{"compound": "DyMoO4Br", "space_group": "P-1", "method": "r2SCAN", "elastic constant C24 [GPa]": -2.1, "elastic constant C25 [GPa]": 0.6, "elastic constant C26 [GPa]": 7.6, "elastic constant C34 [GPa]": 3.7, "elastic constant C35 [GPa]": 5.4, "elastic constant C36 [GPa]": 1.1}
{"compound": "ZnIn₇", "space_group": "Fm-3m", "method": "r2SCAN", "EFG Vzz (Zn) [×10²¹ V/m²]": 0.00}